r2SCAN+rVV10 run on dimerized Si(100)-(2×1) with one NH2 at the same end of every dimer in the row and one H at the opposite end, etch step (*Si)2(*SiH)Si(NH2) + H2O(g) + H2O(g) → (*Si)2(*SiH)Si(OH) + H2O(g) + NH3(g) (H2O replacing NH2, with a second H2O as the proton's relay), in-plane cell area of 1.18 nm² finished: Δμ per cell along the outward normal (final minus initial surface, any gaseous product removed) = 0.03 e Å
r2SCAN+rVV10 run on hydroxylated (101) face of α-cristobalite (SiO2) bearing 4.9 Q³ silanols per nm², etch step (*O)3SiCl + Cl2(g) → (*O)2SiCl2 + *OCl (Cl2 breaking the Si-O back bond), in-plane cell area of 1.63 nm² finished: change in outward dipole moment per cell from the initial surface to the adsorbed products = 0.03 e Å
r2SCAN+rVV10 run on a-Si3N4 with 4.3 NH2/nm² and 4.3 NH/nm², etch step (*N)2Si(OH)2 + H2O(g) → (*N)Si(OH)3 + *NH (H2O breaking the Si-N back bond; once the site has reacted with 1 H2O), reacting Si: initial d(Si-O) = 1.63, 1.66 Å, d(Si-N) = 1.75, 1.79 Å, 1.75 Å bond broken, 1.16 nm² supercell (remark: its edge-sharing tetrahedra may be unusually reactive; one patch of a glass that a learned potential made; one site of one small amorphous model; the surface is metastable, as it has a lower form) finished: change in outward dipole moment per cell from the initial surface to the adsorbed products = -0.11 e Å
r2SCAN+rVV10 run on H-covered Si0.5Ge0.5(100) surface (2×1, 1 H on each dimer atom), etch step (*Ge)(*GeH)(*Si)Si(OH) + H2O(g) → (*GeH)(*Si)Si(OH)2 + *GeH (H2O breaking the Si-Ge back bond), reactant geometry at Si: r(Si–O) = 1.66, r(Si–Si) = 2.36, r(Si–Ge) = 2.40 and 2.47 Å, scissile bond 2.40 Å, A_cell = 1.22 nm² (remark: one random arrangement of the alloy) finished: change in outward dipole moment per cell from the initial surface to the transition state = 0.23 e Å, q_Hirshfeld(reacting Ge, TS) = -0.08 e, q_Hirshfeld(reacting Si, TS) = 0.27 e, q_Hirshfeld(reacting O, TS) = -0.14 e, q_Hirshfeld(reacting H, TS) = 0.08 e, change in outward dipole moment per cell from the initial surface to the adsorbed products = -0.02 e Å
r2SCAN+rVV10 run on Al2O3 (amorphous, F coverage 7.2 nm⁻²), etch step *AlF2 + HCl(g) → *AlF2-Cl + H (on 1 O) (HCl splitting its H-Cl bond), starting site geometry: one Al bound to F (1.65 Å), F (1.72 Å), O (1.79 Å) and O (1.82 Å), cell area: 1.11 nm² (remark: one patch of a glass that a learned potential made; one site of one small amorphous model; the surface is metastable, as it has a lower form) finished: change in outward dipole moment per cell from the initial surface to the adsorbed products = -0.16 e Å
r2SCAN+rVV10 run on fluorinated C-type (bixbyite) In2O3(111) with 3.4 μ-F per nm², etch step *InF2 + *O + HF(g) + HF(g) → *InF2-F + *O-H + HF(g) (HF splitting its H-F bond over InF2 and O, with a second HF as the proton's relay), in-plane cell area of 1.78 nm² finished: Δμ per cell along the outward normal (final minus initial surface, any gaseous product removed) = -0.20 e Å
r2SCAN+rVV10 run on Ge(100)-(2×1), with one OH and one H on each dimer, and every OH on the same side of the row, etch step (*Ge)2(*GeH)Ge(OH) + HCl(g) → (*Ge)2(*GeH)GeCl + H2O(g) (HCl replacing OH), at the Ge that starts bonded to O at 1.80, Ge at 2.44, Ge at 2.45 and Ge at 2.52 Å, whose 1.80 Å bond breaks, 1.28 nm² cell (remark: the saddle covers only a later part of the step) finished: change in outward dipole moment per cell from the initial surface to the transition state = 0.01 e Å, q_Hirshfeld(reacting Ge, TS) = 0.17 e, q_Hirshfeld(reacting O, TS) = -0.23 e, q_Hirshfeld(reacting Cl, TS) = -0.20 e, q_Hirshfeld(reacting H, TS) = 0.14 e
r2SCAN+rVV10 run on hydroxylated monoclinic ZrO2(-111), with 2.3 terminal OH, 2.3 bridging OH and 2.3 H2O per nm², reaction O-H* + SiMe3(NMe2) → O-SiMe3* + HNMe2 (first ligand exchange), simulation cell of area 1.33 nm² finished: reaction-induced change in the cell's outward surface dipole, with any gaseous byproduct removed, relative to the surface before the step = 0.19 e Å